Simulation summary

1. Janus monolayer SnSiTe₂ of SnS type with Si–Te in the top sublayer and Sn–Te in the bottom sublayer, in a form with the polar displacement turned along the zigzag axis, on the polar form's lattice: PBEsol (remark: not checked against measurements) energy relative to the polar form 40.44 meV per 4-atom cell
2. SnS-type monolayer of Si₂SSe (Si and S above, Si and Se below), in a form with the cell's two metals shifted opposite ways, on the polar form's lattice: r2SCAN+rVV10 (remark: not checked against measurements; the gap closes away from the polar form, so it's sensitive to the k-mesh; the gap closes, so it's sensitive to the k-mesh) energy relative to the polar form 334.83 meV per 4-atom cell
3. single layer of SnS-type SnSiSeTe with Si and Se in the upper sublayer and Sn and Te in the lower sublayer, in a form with the polar displacement along the diagonal, on its own relaxed lattice: LDA (remark: not checked against measurements; the gap closes away from the polar form, so it's sensitive to the k-mesh) energy relative to the polar form 39.92 meV per 4-atom cell